When the dissociation of adsorbed CH3C(CH3)OH into adsorbed CH3C(CH2)OH and H on Mo(110) is calculated with r2SCAN+rVV10//rev-vdW-DF2 (remark: not checked against measurements), the reaction energy relative to isolated adsorbed species, without coadsorbate interactions is -0.94 eV.

We ran HSE06 at r2SCAN's lattice on the complex formed by magnesium at the silicon position and an interstitial hydrogen atom in β-silicon nitride (space group P6_3/m) (charge 0, Cs symmetry, local vibrational mode: the highest of 3 found about its light atoms, mainly a stretch of N-H) and found that its harmonic wavenumber ν̃ is 3359 1/cm.

We ran HSE06 on r2SCAN+rVV10 geometries on tetragonal (P42/nmc) ZrO2 with Be on 9.38% of the cation sites and compensating vacancies on 4.69% of the O sites (stress-free, one quasi-random Zr29Be3O61 cell) (remark: not checked against measurements; the tetragonal cell is distorted, and is tetragonal only on average) and found that its calculated band gap Eg (counting any defect levels) is 5.53 eV.

We ran r2SCAN meta-GGA on an O vacancy in amorphous In-Ga-Zn oxide (In:Ga:Zn = 2:1:3) (162-atom sample no. 5, Fermi level at the conduction band minimum, against ½O2) (remark: a learned potential made the glass; not checked against measurements) and found that its minimum formation energy among the sites for charge +2 is 1.55 eV and its minimum formation energy among the sites for charge 0 is 2.55 eV.